When BaPb(CO3)2 [Pm] (gap: HSE06, wavelength: 589, thickness: 500) is calculated with r2SCAN+rVV10, the calculated Kane energy at the minimum direct band gap is 0.04 eV.
When K2Cu2TiSe4 [P222, No. 16] (gap: HSE06, wavelength: 589, thickness: 500) is calculated with r²SCAN, the calculated Kane energy at the minimum direct band gap is 0.04 eV.
We ran r²SCAN on AlSiP [Pnma, No. 62] (gap: HSE06, wavelength: 589, thickness: 500) and found that its calculated Kane energy at the minimum direct band gap is 0.00 eV.
We ran r2SCAN+rVV10 on PbICl [P4/nmm, No. 129] (gap: HSE06, wavelength: 589, thickness: 500) and found that its calculated Kane energy at the minimum direct band gap is 0.00 eV.
We ran r²SCAN on Ba5Ta4O15 [P-3m1, No. 164] (gap: G0W0, wavelength: 589, thickness: 500) and found that its calculated Kane energy at the minimum direct band gap is 0.00 eV.
When K2CuAuBr6 [P2_1/c, No. 14] (gap: HSE06, wavelength: 1550, thickness: 500) is calculated with r2SCAN+rVV10, the calculated Kane energy at the minimum direct band gap is 1.20 eV.
When Li2ZnSiS4 [I-4, No. 82] (gap: HSE06, wavelength: 1030, thickness: 500) is calculated with r2SCAN+rVV10, the calculated Kane energy at the minimum direct band gap is 0.00 eV.
When Pd5Cl14 [C2/m] (gap: HSE06, wavelength: 589, thickness: 500) is calculated with r2SCAN+rVV10, the calculated Kane energy at the minimum direct band gap is 0.05 eV.
We ran r2SCAN+rVV10 on BaAg2SiSe4 [I222, No. 23] (gap: HSE06, wavelength: 589, thickness: 500) and found that its calculated Kane energy at the minimum direct band gap is 0.07 eV.
When Cs3Cd2F7 [I4/mmm, No. 139] (gap: HSE06, wavelength: 589, thickness: 500) is calculated with r2SCAN+rVV10, the calculated Kane energy at the minimum direct band gap is 0.00 eV.
We ran r2SCAN+D4 on Se6Br3Cl [P1, No. 1] (gap: HSE06, wavelength: 589, thickness: 500) and found that its calculated Kane energy at the minimum direct band gap is 0.04 eV.
We ran r²SCAN on Sc4(SO3)(SO4)5 [P1, No. 1] (gap: HSE06, wavelength: 589, thickness: 500) and found that its calculated Kane energy at the minimum direct band gap is 0.02 eV.
We ran r²SCAN on CsZn4P3 [P4/mmm, No. 123] (gap: HSE06, wavelength: 589, thickness: 500) and found that its calculated Kane energy at the minimum direct band gap is 0.06 eV.
When Li4Ca3V2N6 [C2/m] (gap: HSE06, wavelength: 589, thickness: 500) is calculated with r2SCAN+rVV10, the calculated Kane energy at the minimum direct band gap is 0.05 eV.
We ran r²SCAN on Na2CaH4 [Cmmm, No. 65] (gap: G0W0, wavelength: 589, thickness: 500) and found that its calculated Kane energy at the minimum direct band gap is 0.04 eV.
We ran r²SCAN on NaBO2 [R-3c, No. 167] (gap: HSE06, wavelength: 589, thickness: 500) and found that its calculated Kane energy at the minimum direct band gap is 0.02 eV.
When spinel Lu2MgSe4 (gap: HSE06, wavelength: 589, thickness: 500) is calculated with r2SCAN+rVV10, the calculated Kane energy at the minimum direct band gap is 0.12 eV.
When LiTaNi2Sb2 [I-42d, No. 122] (gap: HSE06, wavelength: 589, thickness: 500) is calculated with r²SCAN, the calculated Kane energy at the minimum direct band gap is 0.00 eV.
When Ra3Cd2O3S2 [R3m] (gap: HSE06, wavelength: 589, thickness: 500) is calculated with r2SCAN+rVV10, the calculated Kane energy at the minimum direct band gap is 5.15 eV.
We ran r²SCAN on BeCO3 [Ama2, No. 40] (gap: HSE06, wavelength: 589, thickness: 500) and found that its calculated Kane energy at the minimum direct band gap is 0.01 eV.
We ran r2SCAN+rVV10 on TlBiSe2 [R-3m, No. 166] (gap: HSE06, wavelength: 589, thickness: 500) and found that its calculated Kane energy at the minimum direct band gap is 0.91 eV.
When BaAlH5 [Pna2_1, No. 33] (gap: G0W0, wavelength: 589, thickness: 500) is calculated with r²SCAN, the calculated Kane energy at the minimum direct band gap is 0.57 eV.
When NaMnF3 [Fddd, No. 70] (gap: HSE06, wavelength: 589, thickness: 500) is calculated with r2SCAN+U, the calculated Kane energy at the minimum direct band gap is 0.00 eV.
We ran r²SCAN on Cs2Cd3Nb2S9 [P1, No. 1] (gap: G0W0, wavelength: 589, thickness: 500) and found that its calculated Kane energy at the minimum direct band gap is 0.14 eV.